Computed values

| Crystal | Space group | Method | γ (r2SCAN, with SOC correction if any) [mJ/(mol K²)] |
|---|---|---|---|
| NbV2C2 | R-3m, #166 | r2SCAN with the coupling to phonons | 8.16 |